Simulation summary

Task: estimate the r2SCAN+SOC result for WAl5 (R32) (+1% biaxial strain in the (10-10) plane).
Answer: density of states N(E) averaged over approximately EF ± 0.2 eV 0.257 states/eV per atom, total energy per atom referenced to zero strain 2.885 meV/atom and avg. in-plane stress (+ = tension) 3.042 GPa

Task: estimate the BLYP result for FeNi5Pd (Imm2).
Answer: calculated VBM–CBM gap 0.00 eV

Q: What does hybrid DFT (HSE06) give for AgAuIn2S4 (P2221)?
A: The calculated VBM–CBM gap is 0.80 eV.

Q: What does DFT (PBEsol) give for HfGeW2Si2 (Amm2)?
A: The cell volume per atom is 15.3 Å³ per atom.